Computed values

## Li2VO(SO4)2 (I4cm)
r2SCAN+U results
heat of formation: -2.03 eV atom⁻¹

## lithium cadmium borate (LiCdBO3) (P-1)
r2SCAN meta-GGA results
heat of formation: -2.15 eV atom⁻¹

## magnesium zirconate (MgZrO3) (R3c)
r2SCAN meta-GGA results
heat of formation: -3.39 eV atom⁻¹

## Sr2MnTiO6 (Fm-3m)
r2SCAN+U results
heat of formation: -3.01 eV atom⁻¹